DFT results

Formula; Symmetry; Case; Functional; Remark; Result
Sc3IrRhPb; I4/mmm; I4/mmm order with 80% unlike pairs; PET-OMat-S (machine-learned potential); -; volume 19.7 Å³ per atom
AgLaCa; I4mm, #107; -; SevenNet-l3i5 (machine-learned potential); without LO-TO splitting; highest zone-center phonon frequency 141 cm⁻¹
In2NP; P3m1; P3m1 order with 12% unlike pairs; PET-OMat-S (machine-learned potential); -; formation energy 0.05 eV per atom
Ca3SrS4; Cmmm, #65; -; r²SCAN; -; formation energy -2.45 eV per atom